First-principles data

| Crystal | System | Method | Remark | ΔBE(O 1s) relative to the O mean in the defect-free film [eV] |
|---|---|---|---|---|
| amorphous indium-gallium oxide (1:1 In:Ga) | O atom (neighbours Ga at 1.82 Å (which has 4 O), Ga at 1.84 Å (4 O), In at 2.24 Å (6 O); 1.98 Å from the defect) at an O vacancy (charge +2; the missing O was bonded to 1 In and 2 Ga; nearest metals Ga at 2.2 Å, Ga at 2.3 Å, In at 2.5 Å, Ga at 2.8 Å and Ga at 3.6 Å) | r2SCAN ΔSCF | not checked against measurements; a learned potential made the glass; without the cell's charged background, about 0.2 eV higher per unit of positive charge | 1.23 |